{"formula": "InTeI", "sg": "P21/c, #14", "xc": "DFT-HSE06", "calculated least direct gap [eV]": 2.41, "calculated band gap with spin-orbit coupling [eV]": 2.10, "calculated least direct gap with spin-orbit coupling [eV]": 2.10}
{"formula": "GaCo3C", "sg": "Pm-3m, #221", "xc": "DFT-r2SCAN", "site moments (Co) [μB]": 0.99, "site moments (Ga) [μB]": -0.03}
{"formula": "Ra2Pt3O8", "sg": "C2/m", "xc": "r2SCAN shifted to the HSE06 gap", "refractive index at 589 nm (nearly perpendicular to the bc plane)": 2.24, "refractive index at 589 nm (along b)": 2.42, "refractive index at 589 nm (at 9° from c)": 2.46}
{"formula": "BaZnOSe", "sg": "Cmcm", "xc": "DFT-r2SCAN", "calculated least direct gap [eV]": 2.41}
{"formula": "Sc6ZnP2Se3", "sg": "C2/m", "xc": "DFT-r2SCAN", "elastic constant (C46) [GPa]": -13.7}
{"formula": "Rh3Ba2", "sg": "P-3m1, #164", "xc": "r2SCAN+rVV10", "nearest neighbours (Rh–Rh) [Å]": 2.60, "nearest neighbours (Ba–Rh) [Å]": 2.85}
{"formula": "Fe2NiB", "sg": "Pnma", "xc": "DFT-r2SCAN", "site moments (Fe) [μB]": 2.51, "site moments (Ni) [μB]": 0.43, "site moments (B) [μB]": -0.16}
{"formula": "Ga2Rh2Y", "sg": "I4/mmm, #139", "xc": "DFT-r2SCAN", "bulk modulus [GPa]": 130}